DFT results

NbMo2CN2 [P3m1] by r2SCAN meta-GGA -> mean density of states in a window of roughly ±0.2 eV centred on EF 0.322 states/eV per atom
HfTiC [R3m] by DFT (PBEsol) -> mean density of states in a window of roughly ±0.2 eV centred on EF 0.577 states/eV per atom, average Fermi velocity 3.255 10⁵ m/s
ZrSeTe [P3m1], isolated sheet, 2 layers by PBE+D3(BJ) -> mean density of states in a window of roughly ±0.2 eV centred on EF 0.254 states/eV per atom
MnFeNi [P3m1], (11-20) surface, 4.9 Å film by DFT (PBEsol) (remark: doubtful) -> mean density of states in a window of roughly ±0.2 eV centred on EF 1.741 states/eV per atom
Ga2NAs [R3m] by DFT (PBEsol) -> mean density of states in a window of roughly ±0.2 eV centred on EF 0.199 states/eV per atom
Ti2CuAl (110) [Pmmm], 6.9 Å film by WC -> mean density of states in a window of roughly ±0.2 eV centred on EF 1.164 states/eV per atom
Pt2Mo-type VNi2 [Immm] by DFT (PBE) -> mean density of states in a window of roughly ±0.2 eV centred on EF 0.848 states/eV per atom, average Fermi velocity 3.509 10⁵ m/s
auricupride (Cu3Au), (111)-oriented surface, 8.8 Å film by DFT (PBE) (remark: doubtful) -> mean density of states in a window of roughly ±0.2 eV centred on EF 0.206 states/eV per atom
Si2C (001) [Fd-3m], 6.1 Å film by r2SCAN meta-GGA -> mean density of states in a window of roughly ±0.2 eV centred on EF 0.337 states/eV per atom
CoAg, (11-20) film, about 8 Å thick, with Al for the outermost Ag by DFT (PBEsol) -> mean density of states in a window of roughly ±0.2 eV centred on EF 0.806 states/eV per atom, spin polarisation near the Fermi level -63.68 %, largest atomic spin magnetic moment 1.771 Bohr magnetons
ordered Si1.5Ge0.5C [I-4m2] by DFT (PBEsol) -> mean density of states in a window of roughly ±0.2 eV centred on EF 0.200 states/eV per atom
vulcanite CuTe [Pmmn], isolated sheet, 4 layers by r2SCAN meta-GGA -> mean density of states in a window of roughly ±0.2 eV centred on EF 0.365 states/eV per atom